1. orthorhombic Ga<sub>2</sub>Al<sub>2</sub>PAs<sub>3</sub> (Amm2, orthorhombic), Cd<sub>Al</sub> defect (next to 2 As and 2 P), substitution level 1/8: HSE06 calculated largest eigenvalue gap in the neighborhood of the Fermi level 1.721 eV, calculated E<sub>gap</sub> (HOMO-LUMO) 0.000 eV
2. tetragonal LaScRhSi<sub>2</sub> (I-4m2, tetragonal): r²SCAN+rVV10 electronic density of states near the Fermi level (within about 0.4 eV) 0.412 states/eV per atom
3. tetragonal Pd<sub>2</sub>AgZn (P4/mmm, tetragonal), neutral Vac<sub>Ag</sub> defect, calculated in a cell of 32 atoms: PBEsol electronic density of states near the Fermi level (within about 0.4 eV) 0.270 states/eV per atom
4. tetragonal In<sub>8</sub>Sn (I4/mmm, tetragonal), (110) facet, slab thickness = 20.4 Å: MS-B86bl WF 3.85 eV
5. AuSnSb2 (I-42d), (110) surface, 4.5 Å film: PBEsol WF 4.74 eV
6. orthorhombic AuCu<sub>2</sub>Zn (Pmmm, orthorhombic): HSE06 electronic density of states near the Fermi level (within about 0.2 eV) 0.239 states/eV per atom, average Fermi velocity 11.69 10⁵ m/s
7. delafossite CuAlO2 (R-3m), Sc substituting for Cu, 1 in 16: r²SCAN lattice parameter along the a axis 2.849 Å, unit-cell parameter c 17.09 Å, ⟨d⟩ from the doped site to its 2 NNs 2.000 Å, volume change per atom 1.135 %
8. Ba2WO3F4 (Cc), Se substituting for O (site 3 of 3), 1 in 12: r²SCAN energy of substitution 5.06 eV
9. Pt2S3Se, sheet: HSE06 electron affinity χ 4.31 eV
10. tetragonal BaCa<sub>3</sub>Pd (I4mm, tetragonal), Au<sub>Pd</sub> defect, substitution level 1/5: AM05 (remark: doubtful: it includes the strain energy of another functional's geometry) energy of substitution -0.26 eV
11. delta-Mn<sub>2</sub>GeO<sub>4</sub>, (010) facet, slab thickness = 13.9 Å: r²SCAN (remark: not the ground state) γ<sub>surf</sub> 1.17 J m-2
12. trigonal ScNiAl (P31m, trigonal), neutral Vac<sub>Ni</sub> defect (9-fold site), calculated in a cell of 27 atoms: r²SCAN+rVV10 electronic density of states near the Fermi level (within about 0.4 eV) 0.664 states/eV per atom